Calculated properties

monoclinic NpCuSe$_2$ in P2$_1$/c
functional: r2SCAN
band centre from the valence band top (filled shells, Se 4p): -3.55 eV

monoclinic Ga$_2$InAu$_3$ in P2$_1$/m
functional: r2SCAN
colour CIELAB (L*): 88
colour CIELAB (a*): 1
colour CIELAB (b*): 0.00
colour CIELAB (C*): 1